When F at an interstitial site (F_{i}) in monoclinic indium gallium zinc oxide InGaZnO4 (space group P2/m) (Ga and Zn ordered in rows, charge 0, spin 1/2, about Cs symmetry, nucleus: O with 2 Ga at 1.81 to 2.00 Å, with the most spin) is calculated with HSE, the smallest-magnitude principal value of the ¹⁷O hyperfine tensor is 58.6 MHz, the ¹⁷O A-tensor eigenvalue of intermediate magnitude is 59.1 MHz, the ¹⁷O HFC principal value Aii (greatest in magnitude) is -219 MHz and the core spin-polarisation contribution to A_iso(¹⁷O) is 80.3 MHz.
When substitutional Ga on the Ti site (Ga_{Ti}) in rutile TiO2 (space group P4_2/mnm) (charge +1, spin 1, about Cs symmetry, nucleus: O with 3 Ti at 1.92 to 2.02 Å, 2.75 Å from the atom with the most spin, mean of 4 alike) is calculated with HSE, the smallest-magnitude principal value of the ¹⁷O hyperfine tensor is 0.17 MHz, the ¹⁷O A-tensor eigenvalue of intermediate magnitude is 0.22 MHz, the ¹⁷O HFC principal value Aii (greatest in magnitude) is -5.43 MHz and the core spin-polarisation contribution to A_iso(¹⁷O) is 1.47 MHz.
We ran HSE on F on O's site next to a vacancy of Sn in rutile SnO2 (space group P42/mnm) (charge -2, spin 1/2, about C1 symmetry, nucleus: O with 2 Sn at 2.07 to 2.10 Å, with the most spin) and found that its smallest-magnitude principal value of the ¹⁷O hyperfine tensor is 80.5 MHz, its ¹⁷O A-tensor eigenvalue of intermediate magnitude is 84.6 MHz, its ¹⁷O HFC principal value Aii (greatest in magnitude) is -319 MHz and its core spin-polarisation contribution to A_iso(¹⁷O) is 115 MHz.
When a C–H defect pair (C_{O}–H_{i}) in monoclinic HfO2 (charge 0, spin 1/2, on the O site with 3 Hf at a mean 2.08 Å, about C1 symmetry, nucleus: O with 4 Hf at 2.15 to 2.26 Å, 2.86 Å from the atom with the most spin) is calculated with HSE (remark: this charge is never the stable one), the smallest-magnitude principal value of the ¹⁷O hyperfine tensor is -9.11 MHz, the ¹⁷O A-tensor eigenvalue of intermediate magnitude is -9.13 MHz, the ¹⁷O HFC principal value Aii (greatest in magnitude) is -22.8 MHz and the core spin-polarisation contribution to A_iso(¹⁷O) is 3.44 MHz.
We ran HSE on N at an interstitial site (N_{i}) in wurtzite ZnO (charge +2, spin 1/2, about Cs symmetry, nucleus: O with 4 Zn at 1.93 to 1.97 Å, 2.71 Å from the atom with the most spin, mean of 2 alike) (remark: this charge is never the stable one) and found that its smallest-magnitude principal value of the ¹⁷O hyperfine tensor is -0.84 MHz, its ¹⁷O A-tensor eigenvalue of intermediate magnitude is -0.99 MHz, its ¹⁷O HFC principal value Aii (greatest in magnitude) is -5.25 MHz and its core spin-polarisation contribution to A_iso(¹⁷O) is 0.82 MHz.
We ran HSE on substitutional Au on the Si site (Au_{Si}) in quartz (SiO2) (space group P3_221) (charge -2, spin 1/2, about C1 symmetry, nucleus: O with 2 Si at 1.59 to 1.64 Å, 4.73 Å from the atom with the most spin) and found that its smallest-magnitude principal value of the ¹⁷O hyperfine tensor is -6.04 MHz, its ¹⁷O A-tensor eigenvalue of intermediate magnitude is -6.13 MHz, its ¹⁷O HFC principal value Aii (greatest in magnitude) is -9.01 MHz and its core spin-polarisation contribution to A_iso(¹⁷O) is 0.59 MHz.
When F on O's site in cubic Y2O3 (space group Ia-3) (charge 0, spin 1/2, about C1 symmetry, nucleus: O with 4 Y at 2.21 to 2.29 Å, 4.32 Å from the atom with the most spin) is calculated with HSE (remark: this charge is never the stable one), the smallest-magnitude principal value of the ¹⁷O hyperfine tensor is -10.4 MHz, the ¹⁷O A-tensor eigenvalue of intermediate magnitude is -10.8 MHz, the ¹⁷O HFC principal value Aii (greatest in magnitude) is -21.0 MHz and the core spin-polarisation contribution to A_iso(¹⁷O) is 2.22 MHz.
We ran HSE on substitutional Al on the Zr site (Al_{Zr}) in monoclinic ZrO2 (space group P2_1/c) (charge +1, spin 1, about C1 symmetry, nucleus: O with 1 Al at 2.10 Å and 2 Zr at 2.28 to 2.41 Å, with the most spin) (remark: a lower, rearranged state exists) and found that its smallest-magnitude principal value of the ¹⁷O hyperfine tensor is 32.8 MHz, its ¹⁷O A-tensor eigenvalue of intermediate magnitude is 41.0 MHz, its ¹⁷O HFC principal value Aii (greatest in magnitude) is -154 MHz and its core spin-polarisation contribution to A_iso(¹⁷O) is 57.9 MHz.
When a Si-on-Hf antisite (Si_{Hf}) in tetragonal HfSiO4 (space group I4_1/amd) (charge +2, spin 1, about C1 symmetry, nucleus: O with 1 Si at 1.57 Å and 1 Hf at 2.06 Å, 2.85 Å from the atom with the most spin) is calculated with HSE (remark: a lower, rearranged state exists), the smallest-magnitude principal value of the ¹⁷O hyperfine tensor is 1.10 MHz, the ¹⁷O A-tensor eigenvalue of intermediate magnitude is -1.22 MHz, the ¹⁷O HFC principal value Aii (greatest in magnitude) is -21.1 MHz and the core spin-polarisation contribution to A_iso(¹⁷O) is 6.59 MHz.
We ran HSE on Cu on Hf's site in HfZrO4 (space group Pc) (polar orthorhombic phase, Hf and Zr in alternate (001) planes, charge -2, spin 1/2, about C1 symmetry, nucleus: O with 1 Cu at 2.11 Å, 2 Zr at 2.13 to 2.23 Å and 1 Hf at 2.21 Å, 2.11 Å from the atom with the most spin) and found that its smallest-magnitude principal value of the ¹⁷O hyperfine tensor is -22.5 MHz, its ¹⁷O A-tensor eigenvalue of intermediate magnitude is -22.5 MHz, its ¹⁷O HFC principal value Aii (greatest in magnitude) is -46.9 MHz and its core spin-polarisation contribution to A_iso(¹⁷O) is 6.01 MHz.
We ran HSE on a Si–O defect pair (Si_{N}–O_{i}) in beta-Si3N4 (space group P6_3/m) (charge 0, spin 1/2, on the N site with 3 Si at a mean 1.74 Å, about C1 symmetry, nucleus: O with 2 Si at 1.63 to 1.65 Å, part of the defect, 2.8 Å from the atom with the most spin) (remark: this charge is never the stable one) and found that its smallest-magnitude principal value of the ¹⁷O hyperfine tensor is -11.8 MHz, its ¹⁷O A-tensor eigenvalue of intermediate magnitude is -12.6 MHz, its ¹⁷O HFC principal value Aii (greatest in magnitude) is -31.8 MHz and its core spin-polarisation contribution to A_iso(¹⁷O) is 4.67 MHz.
We ran HSE on an O monovacancy (V_{O}) in θ-Al2O3 (space group C2/m) (charge -1, spin 1/2, on the O site with 3 Al at a mean 1.79 Å, about Cs symmetry, nucleus: O with 4 Al at 1.79 to 2.07 Å, 2.07 Å from the atom with the most spin, mean of 2 alike) and found that its smallest-magnitude principal value of the ¹⁷O hyperfine tensor is -41.7 MHz, its ¹⁷O A-tensor eigenvalue of intermediate magnitude is -41.8 MHz, its ¹⁷O HFC principal value Aii (greatest in magnitude) is -52.0 MHz and its core spin-polarisation contribution to A_iso(¹⁷O) is 1.86 MHz.
We ran HSE on substitutional P on the O site (P_{O}) in monoclinic Ga2O3 (charge +2, spin 1/2, on the O site with 3 Ga at a mean 1.91 Å, about C1 symmetry, nucleus: O with 4 Ga at 1.89 to 2.14 Å, 3.03 Å from the atom with the most spin) (remark: this charge is never the stable one) and found that its smallest-magnitude principal value of the ¹⁷O hyperfine tensor is -12.2 MHz, its ¹⁷O A-tensor eigenvalue of intermediate magnitude is -12.4 MHz, its ¹⁷O HFC principal value Aii (greatest in magnitude) is -32.6 MHz and its core spin-polarisation contribution to A_iso(¹⁷O) is 5.30 MHz.
When a P–H defect pair (P_{Si}–H_{i}) in sinoite (Si2N2O) (charge +1, spin 1/2, about C1 symmetry, nucleus: O with 1 P at 1.55 Å and 1 Si at 1.68 Å, 2.4 Å from the atom with the most spin) is calculated with HSE (remark: this charge is never the stable one), the smallest-magnitude principal value of the ¹⁷O hyperfine tensor is -11.8 MHz, the ¹⁷O A-tensor eigenvalue of intermediate magnitude is -11.8 MHz, the ¹⁷O HFC principal value Aii (greatest in magnitude) is -23.7 MHz and the core spin-polarisation contribution to A_iso(¹⁷O) is 2.69 MHz.
When substitutional C on the O site (C_{O}) in cubic magnesium oxide MgO (space group Fm-3m) (charge +3, spin 1/2, about Cs symmetry, nucleus: O with 6 Mg at 1.90 to 2.20 Å, 3.09 Å from the atom with the most spin, mean of 2 alike) is calculated with HSE (remark: this charge is never the stable one), the smallest-magnitude principal value of the ¹⁷O hyperfine tensor is -0.90 MHz, the ¹⁷O A-tensor eigenvalue of intermediate magnitude is -1.03 MHz, the ¹⁷O HFC principal value Aii (greatest in magnitude) is -5.33 MHz and the core spin-polarisation contribution to A_iso(¹⁷O) is 0.94 MHz.
When a C–vacancy defect pair (C_{O}–V_{O}) in cubic In2O3 (charge +1, spin 1/2, about C1 symmetry, nucleus: O with 4 In at 2.15 to 2.30 Å, 2.95 Å from the atom with the most spin) is calculated with HSE (remark: this charge is never the stable one), the smallest-magnitude principal value of the ¹⁷O hyperfine tensor is -16.5 MHz, the ¹⁷O A-tensor eigenvalue of intermediate magnitude is -17.5 MHz, the ¹⁷O HFC principal value Aii (greatest in magnitude) is -42.5 MHz and the core spin-polarisation contribution to A_iso(¹⁷O) is 6.50 MHz.
When substitutional O on the As site (O_{As}) in zinc-blende GaAs (space group F-43m) (charge 0, spin 1/2, about C3v symmetry, nucleus: O with 3 Ga at 2.01 Å, part of the defect, 3.03 Å from the atom with the most spin) is calculated with HSE (remark: this charge is never the stable one), the smallest-magnitude principal value of the ¹⁷O hyperfine tensor is -135 MHz, the ¹⁷O A-tensor eigenvalue of intermediate magnitude is -135 MHz, the ¹⁷O HFC principal value Aii (greatest in magnitude) is -152 MHz and the core spin-polarisation contribution to A_iso(¹⁷O) is 1.63 MHz.